Computed values

Formula & Case & Functional & Remark & Result \\
\hline
Ga-Zn-O in the amorphous phase (Ga:Zn at. ratio 2:1) & O atom (of a hydroxyl; neighbours Ga at 2.00 Å (which has 3 O), Zn at 2.07 Å (5 O), Zn at 2.23 Å (4 O); H at 0.986 Å; 0.99 Å from the defect) at interstitial H (charge -1; as a hydroxyl; nearest metals Zn at 2.4 Å, Ga at 2.4 Å, Ga at 2.4 Å, Zn at 2.5 Å and Ga at 2.6 Å) & HSE06 on r2SCAN geometries & such values missed their lab check; a learned potential made the glass; metals trap two of the electrons; includes a lasting rearrangement of the glass & quadrupole coupling C_Q of ¹⁷O -4.87 MHz; field-gradient asymmetry η 0.67 \\
reaction Ru(acac)2(CO)$_2$* → Ru(CH$_3$C(O)CHC(CH$_2$)O)(acac)(CO)$_2$* + H* on Ru(0001) precovered with 15.7 Zn per nm² & 1.59 nm² cell, acac: acetylacetonate & rev-vdW-DF2 & - & C-H distance in the transition state (breaking bond) 1.68 Å; magnitude of the transition state's imaginary frequency (rigid slab) 1074 cm-1; net Bader charge on the adsorbate in the transition state -0.66 e; zero-point correction to the forward barrier -0.23 eV \\
a regular Si atom (as a self-trapping site) near the interface of SiO2 on Si(001) & 2.3 Å into the amorphous SiO2 from interface 2, at a site bonded to 4 O & r²SCAN & one site in one model; shallow levels aren't counted & stable charge across the gap of Si 0.00 e \\
monoclinic HfO$_2$ & vanadium incorporated on the hafnium sublattice, defect charge 0, electron spin 1/2, point symmetry ~C1 & r2SCAN on HSE06 geometries & - & net spin on all the Hf atoms 0.02 electrons; net spin on all the O atoms -0.04 electrons; net spin on all the V atoms 1.02 electrons \\
amorphous Ga-Zn oxide (Ga:Zn = 1:1) & O atom (bonded to 2 Ga and 1 Zn; 3.52 Å from the defect) at interstitial H (charge -1; as H on metal; nearest metals Ga at 1.6 Å, Zn at 2.2 Å, Ga at 2.5 Å, Zn at 2.9 Å and Zn at 3.0 Å) & r²SCAN & such values missed their lab check; a learned potential made the glass; usually not the lowest form at this charge; the sign means little, as η is near 1 & quadrupole coupling C_Q of ¹⁷O 5.13 MHz; field-gradient asymmetry η 0.97 \\
isolated slab with 12 metal-atom layers built from bulk ferroelectric Pca21 Hf$_{0.5}$Zr$_{0.5}$O$_2$ in the (011) orientation & adsorbate-free, polar along c, Hf and Zr ordered in alternate layers & r2SCAN+rVV10 & not checked against measurements; it may have no barrier to the lower form; only metastable & polar displacement in the film's middle as a share of the bulk's (along the bulk's direction) 66 %; polar displacement of the cations relative to the anions in the film's middle (in-plane magnitude) 0.195 Å; polar displacement of the cations relative to the anions in the film's middle (toward the positive face) 0.073 Å \\
α-cristobalite SiO$_2$(101) surface with 4.9 single silanol groups/nm² & reaction O-WF5* + MeNH2 → O-WF4(NHMe)* + HF (co-reactant's ligand exchange; following O-H* + WF6 → O-WF5* + HF; the grafted W is bonded to one O of the surface), simulation cell of area 1.63 nm² & r2SCAN+rVV10 & - & length of the new W-N bond in the product 1.92 Å; length of the new H-O bond in the product 0.97 Å \\
SiHCl$_2$ adsorbed on a MnP-type RhSi(011) slab (axes b < a < c), Si-terminated and precovered with 12.6 Si per nm² & A = 1.58 nm² & rev-vdW-DF2 & this method missed its lab check on clean surfaces; the search may have missed a lower arrangement of the layer & formation energy (against HCl(g), SiH4(g) and H2(g)) -2.42 eV \\